Computed values

* Fe3Co3Si4 [C2/m]: r²SCAN heat of formation -0.3 eV atom⁻¹
* Ta₃Ni₂C₃ [I4/mmm, #139]: r²SCAN heat of formation -0.5 eV atom⁻¹